Computed values

r2SCAN meta-GGA predicts that the Σ19 (331)[1-10] symmetric tilt grain boundary in bcc W has a minimum W-W distance of 2.44 Å.